{"compound": "MnFeCoGa", "space_group": "#25", "system": "2 + 2 superlattice", "method": "DFT-r2SCAN", "remark": "doubtful: the cell may not be fully relaxed", "formation energy [eV per atom]": -0.13}
{"compound": "YCd3", "space_group": "#225", "method": "AM05", "remark": "doubtful: it includes the strain energy of another functional's geometry", "formation energy [eV per atom]": -0.31}
{"compound": "GeSeS", "space_group": "#14", "system": "2 + 2 superlattice", "method": "rev-vdW-DF2", "formation energy [eV per atom]": -0.30}
{"compound": "V2CSn MAX phase", "space_group": "#194", "method": "DFT-PBEsol", "formation energy [eV per atom]": -0.44}
{"compound": "HfZrNi2Cu2Al2", "space_group": "#164", "system": "2 + 2 superlattice", "method": "r2SCAN+rVV10", "formation energy [eV per atom]": -0.52}
{"compound": "NbMoW6", "space_group": "#47", "system": "1 + 1 superlattice", "method": "DFT-HSE06", "formation energy [eV per atom]": -0.04}
{"compound": "Sc2Hf4AsP", "space_group": "#38", "system": "1 + 1 superlattice", "method": "MS0", "remark": "doubtful: it includes the strain energy of another functional's geometry", "formation energy [eV per atom]": -0.70}
{"compound": "SnGeSe4", "space_group": "I-4", "system": "3 + 3 superlattice", "method": "DFT-r2SCAN", "formation energy [eV per atom]": -0.35}
{"compound": "FrZnAs", "space_group": "#187", "method": "DFT-r2SCAN", "formation energy [eV per atom]": -0.51}
{"compound": "TiPtNiCd", "space_group": "#119", "method": "r2SCAN-L", "remark": "doubtful: it includes the strain energy of another functional's geometry", "formation energy [eV per atom]": -0.40}
{"compound": "NbVCr4", "space_group": "#216", "system": "1 + 1 superlattice", "method": "DFT-HSE06", "remark": "doubtful: it includes the strain energy of another functional's geometry", "formation energy [eV per atom]": 0.77}
{"compound": "Cr6SnGe", "space_group": "#187", "system": "1 + 1 superlattice", "method": "DFT-PBEsol", "formation energy [eV per atom]": 0.17}
{"compound": "Ti6MoFe", "space_group": "Pm-3", "method": "DFT (LDA)", "remark": "doubtful: it includes the strain energy of another functional's geometry", "formation energy [eV per atom]": 0.00}
{"compound": "Cu4SnGeS2Te4", "space_group": "Pmn21", "system": "2 + 2 superlattice", "method": "DFT-HSE06", "formation energy [eV per atom]": -0.24}
{"compound": "Ti2Cr", "space_group": "I4/mmm", "method": "PET-OMat-S (machine-learned potential)", "formation energy [eV per atom]": 0.03}
{"compound": "CdGeP2", "space_group": "#160", "observed": "CdGeP2 (I-42d): formation enthalpy -97.2 kJ/mol", "method": "PET-MAD-S 1.6 (machine-learned potential)", "formation energy [eV per atom]": -0.02}
{"compound": "Ta6FeRu", "space_group": "C2/m", "system": "2 + 2 superlattice", "method": "DFT-HSE06", "formation energy [eV per atom]": -0.03}
{"compound": "AuAg", "space_group": "#166", "observed": "Ag0.5Au0.5 (alloy, Fm-3m): formation enthalpy -0.95 kcal/mol (solid solution)", "method": "RPA@r2SCAN", "formation energy [eV per atom]": -0.04}
{"compound": "MnPdAl2", "space_group": "#123", "method": "LAK", "remark": "doubtful", "formation energy [eV per atom]": -0.51}
{"compound": "In2SeS", "space_group": "P4/mmm", "system": "1 + 1 superlattice", "method": "SG4", "formation energy [eV per atom]": -0.40}
{"compound": "Ti2Ni2SiGe", "space_group": "Pmc21", "system": "4 + 4 superlattice", "method": "DFT-HSE06", "formation energy [eV per atom]": -0.81}
{"compound": "Co2NiPtCu6", "space_group": "#6", "method": "DFT-PBEsol", "formation energy [eV per atom]": 0.04}
{"compound": "Cs2MoI6", "space_group": "#164", "method": "SCAN", "remark": "doubtful: it includes the strain energy of another functional's geometry", "formation energy [eV per atom]": -1.10}
{"compound": "Mn6O", "space_group": "P-31m", "method": "GAM", "remark": "doubtful: it includes the strain energy of another functional's geometry", "formation energy [eV per atom]": 0.50}
{"compound": "C15 NbCr2", "observed": "formation enthalpy -5 kcal/mol (298 K)", "method": "DFT-r2SCAN", "formation energy [eV per atom]": 0.16}
{"compound": "W2Co5Ir5", "space_group": "#47", "system": "1 + 1 superlattice", "method": "SevenNet-0 (machine-learned potential)", "formation energy [eV per atom]": -0.11}
{"compound": "Cr2TiTe4", "space_group": "C2/m", "method": "PET-OMat-S (machine-learned potential)", "formation energy [eV per atom]": -0.36}
{"compound": "MgAuB4", "space_group": "P6/mmm", "system": "2 + 2 superlattice", "method": "TM", "formation energy [eV per atom]": 0.24}
{"compound": "TiNbAl2", "space_group": "#123", "system": "1 + 1 superlattice", "method": "BLYP", "formation energy [eV per atom]": -0.36}
{"compound": "antiperovskite AlY3C", "method": "N12", "remark": "doubtful: it includes the strain energy of another functional's geometry", "formation energy [eV per atom]": -0.39}
{"compound": "Zn2SSe", "space_group": "#122", "method": "MS0", "remark": "doubtful: it includes the strain energy of another functional's geometry", "formation energy [eV per atom]": -0.75}
{"compound": "AlGaS2Te", "space_group": "Imm2", "system": "1 + 1 superlattice", "method": "DFT-r2SCAN", "formation energy [eV per atom]": -0.87}